Computed values

| compound | symmetry | case | method | result |
|---|---|---|---|---|
| ScYNaKTe$_4$ | P2/m, monoclinic | - | r²SCAN+D3(BJ) | lowest optical-branch frequency at the BZ center (negative for an imaginary mode) 54.98 cm-1 |
| InLiMg$_2$Se$_4$ | Cm, monoclinic | - | DFT-PBEsol | lowest optical-branch frequency at the BZ center (negative for an imaginary mode) 44.01 cm-1 |
| LuCuSi | P63mc | +3% biaxial strain in the (0001) plane | PET-OMat-S (machine-learned potential) | lowest optical-branch frequency at the BZ center (negative for an imaginary mode) 93.55 cm-1 |
| AuPt$_2$Hf | I4/mmm, tetragonal | (001)-plane biaxial strain: -1% | DFT-PBEsol | lowest optical-branch frequency at the BZ center (negative for an imaginary mode) 112.1 cm-1 |
| AlMnMo | I4mm, tetragonal | - | DFT-PBEsol | lowest optical-branch frequency at the BZ center (negative for an imaginary mode) 242.0 cm-1 |
| Mg$_3$CdO$_4$ | R$\bar{3}$m, rhombohedral | - | DFT-PBEsol | lowest optical-branch frequency at the BZ center (negative for an imaginary mode) 107.4 cm-1; average ε$_∞$ 3.970; polarization-averaged long-wavelength refractive index 1.992; optical birefringence (extraordinary minus ordinary) 0.008 |
| TlSbF4 | C2 | -1% biaxial strain in the (001) plane | DFT-r2SCAN | lowest optical-branch frequency at the BZ center (negative for an imaginary mode) 43.82 cm-1 |
| BaAu2SnTe2Se2 | C2 | - | DFT-r2SCAN | lowest optical-branch frequency at the BZ center (negative for an imaginary mode) 26.73 cm-1 |